DFT results

| formula | space group | system | theory | remark | surface energy σ [J/m²] |
|---|---|---|---|---|---|
| Nb$_2$FeGa$_3$(10$\bar{1}$0) surface | P6$_3$/mmc | 8.7 Å thick film | DFT-PBEsol | - | 1.8 |
| SrY$_2$F$_8$(001) surface | C2 | 15.4 Å thick film | DFT-HSE06 | - | 0.4 |
| NaLi$_2$LaP$_2$(11$\bar{2}$0) surface | P$\bar{3}$m1 | 10.7 Å thick film | DFT-HSE06 | - | 0.9 |
| WCr$_2$(10$\bar{1}$0) surface | P6$_3$/mmc | 12.4 Å thick film | MS-B86bl | doubtful: it includes the strain energy of another functional's geometry | 3.3 |
| ordered Hg$_{0.5}$Zn$_{0.5}$S(11$\bar{2}$0) surface | R3m | 7.9 Å thick film | DFT-r2SCAN | - | 0.3 |
| ZrIr$_2$Zn(110) surface | Fm$\bar{3}$m | 8.9 Å thick film | HSE12+SOC | doubtful: it includes the strain energy of another functional's geometry | 2.4 |
| SrAgBi | P4/nmm | (001) surface, 22.5 Å film | DFT-PBEsol | - | 0.3 |
| Li2SrGeS4 | I-42m | (100) surface, 16.3 Å film | PET-OMAD-S (machine-learned potential) | - | 0.4 |
| Hf$_2$CSe MAX phase(11$\bar{2}$0) surface | - | 6.8 Å thick film | DFT-r2SCAN | - | 2.2 |
| MgLa$_3$Al$_2$(110) surface | P4/mmm | 10.6 Å thick film | DFT-PBEsol | - | 0.9 |
| KCl2 | C2/m | (010) surface, 8.6 Å film | DFT-HSE06 | - | 0.3 |
| MgSc2Pd4Sn | R-3m | (11-20) surface, 6.8 Å film | WC | doubtful: it includes the strain energy of another functional's geometry | 1.4 |
| Pt2Ni2Cu5Al | C2 | (100) surface, 8.4 Å film | HISS | doubtful: it includes the strain energy of another functional's geometry | 1.6 |
| Ag2Cu7Al3 | Imm2 | (010) surface, 16.6 Å film | PET-MAD-S 1.6 (machine-learned potential) | - | 1.8 |
| UCu2Ge2 | I4/mmm | (100) surface, 7.9 Å film | optB86b-vdW | doubtful: it includes the strain energy of another functional's geometry | 1.9 |
| Ta2VW3 | P4/mmm | (110) surface, 4.5 Å film | PET-OMat-S (machine-learned potential) | - | 2.7 |
| MgRuRhSi | F-43m | (110) surface, 12.6 Å film | DFT-PBEsol | - | 2.0 |
| Ni$_3$Ge(100) surface | I4/mmm | 9.0 Å thick film | DFT-HSE06 | doubtful: it includes the strain energy of another functional's geometry | 2.0 |
| LaPtGa$_3$(100) surface | I4mm | 10.8 Å thick film | BEEF-vdW | doubtful: it includes the strain energy of another functional's geometry | 1.0 |
| lanthana(0001) surface | R$\bar{3}$c | 5.1 Å thick film | DFT-HSE06 | - | 0.9 |
| Hf$_4$TiC$_2$N$_3$(010) surface | Immm | 9.0 Å thick film | DFT (LDA) | doubtful: it includes the strain energy of another functional's geometry | 1.9 |
| MgZnGa(11$\bar{2}$0) surface | P$\bar{6}$m2 | 6.5 Å thick film | DFT-r2SCAN | - | 0.9 |
| YCu$_4$Al$_2$(101) surface | I4/mmm | 7.9 Å thick film | DFT-r2SCAN | - | 1.6 |
| ZnIr$_2$Sn$_2$(10$\bar{1}$0) surface | P$\bar{3}$m1 | 11.3 Å thick film | DFT-r2SCAN | - | 1.6 |